Computed values

Q: What does r2SCAN give for a neutral Zn-site vacancy in pyrite-type zinc disulfide?
A: The change in total cell magnetization due to one vacancy is 0.00 Bohr magnetons.

Task: estimate the r2SCAN result for a neutral O vacancy in Ag2MoO4 [Fd-3m].
Answer: change in total cell magnetization due to one vacancy 0.00 Bohr magnetons